* Hf3NbAl2C2 in P3m1: r²SCAN Hf 5d electron count per atom (filled states) 2.9, centre of gravity of the occupied Hf 5d states with respect to the Fermi energy -2.71 eV, Nb 4d electron count per atom (filled states) 4.1, centre of gravity of the occupied Nb 4d states with respect to the Fermi energy -2.73 eV, Al 3p electron count per atom (filled states) 2.2, centre of gravity of the occupied Al 3p states with respect to the Fermi energy -2.41 eV